LaPtAl4 (Cmcm) | r2SCAN | lightness (L*): 80 | CIE a*: 2 | color parameter b*: 1 | chroma C*: 2
tetragonal MnCo₅ (P4/mmm, tetragonal) | r2SCAN | lightness (L*): 78 | CIE a*: 1 | color parameter b*: -1 | chroma C*: 2
tetragonal Sc₃Pd₂ (P4/mbm, tetragonal) | r2SCAN | lightness (L*): 77 | CIE a*: 1 | color parameter b*: 16 | chroma C*: 16
EuAgSeF (P4/nmm) | r2SCAN | lightness (L*): 52 | CIE a*: -4 | color parameter b*: -3 | chroma C*: 5
tetragonal V₂Ni₉Ga (P4/mmm, tetragonal) | r2SCAN | lightness (L*): 86 | CIE a*: 1 | color parameter b*: 1 | chroma C*: 1
monoclinic Sc₆PSe₂S₃ (C2/m, monoclinic) | r2SCAN | lightness (L*): 61 | CIE a*: 19 | color parameter b*: 34 | chroma C*: 39
monoclinic Rh₂IrSn₄ (C2/m, monoclinic) | r2SCAN | lightness (L*): 75 | CIE a*: 2 | color parameter b*: 4 | chroma C*: 5
SrCa2InN (P4/mmm) | r2SCAN+rVV10 | lightness (L*): 59 | CIE a*: 1 | color parameter b*: 2 | chroma C*: 2
tetragonal Sc₂MgAg₂ (P4/mbm, tetragonal) | r2SCAN | lightness (L*): 81 | CIE a*: 0.00 | color parameter b*: 4 | chroma C*: 4
orthorhombic AgGa₄ (Cmcm, orthorhombic) | r2SCAN | lightness (L*): 89 | CIE a*: -1 | color parameter b*: -3 | chroma C*: 3
hexagonal Y₆WTe₂ (P-62m, hexagonal) | r2SCAN+rVV10 | lightness (L*): 78 | CIE a*: -1 | color parameter b*: 12 | chroma C*: 12
orthorhombic AgInSn (Ima2, orthorhombic) | r2SCAN | lightness (L*): 92 | CIE a*: 0.00 | color parameter b*: 2 | chroma C*: 2
monoclinic SrCu₃Ge₂ (C2/m, monoclinic) | r2SCAN | lightness (L*): 76 | CIE a*: 1 | color parameter b*: 9 | chroma C*: 9
hexagonal Y₃Mg₃PdPt₂ (P-62m, hexagonal) | r2SCAN | lightness (L*): 81 | CIE a*: -6 | color parameter b*: 8 | chroma C*: 10
orthorhombic Pd₄Au₅ (Immm, orthorhombic) | r2SCAN | lightness (L*): 81 | CIE a*: 1 | color parameter b*: 5 | chroma C*: 5
tetragonal ScMg₂Sn (P4/mmm, tetragonal) | r2SCAN | lightness (L*): 77 | CIE a*: -1 | color parameter b*: -2 | chroma C*: 2
SmRh2B2C (I4/mmm) | r2SCAN | lightness (L*): 75 | CIE a*: 0.00 | color parameter b*: -3 | chroma C*: 3
trigonal Zr₂IrZn₆ (P-3m1, trigonal) | r2SCAN | lightness (L*): 78 | CIE a*: 0.00 | color parameter b*: 1 | chroma C*: 1
rhombohedral ZrPd₄Al₃ (R-3m, rhombohedral) | r2SCAN | lightness (L*): 75 | CIE a*: 0.00 | color parameter b*: 5 | chroma C*: 5
cubic NiGaGe (F-43m, cubic) | r2SCAN | lightness (L*): 74 | CIE a*: -1 | color parameter b*: -18 | chroma C*: 18
orthorhombic PtCu₅Zn₆ (Cmmm, orthorhombic) | r2SCAN | lightness (L*): 88 | CIE a*: 9 | color parameter b*: 25 | chroma C*: 27
monoclinic Ca₂Y₃Pt₂ (C2/m, monoclinic) | r2SCAN | lightness (L*): 80 | CIE a*: -1 | color parameter b*: 9 | chroma C*: 9
orthorhombic Ca₃Pt₂Ga₉ (Immm, orthorhombic) | r2SCAN | lightness (L*): 81 | CIE a*: 0.00 | color parameter b*: 3 | chroma C*: 3
Co5PdPt2 (I4/mmm) | r2SCAN | lightness (L*): 85 | CIE a*: -1 | color parameter b*: 2 | chroma C*: 2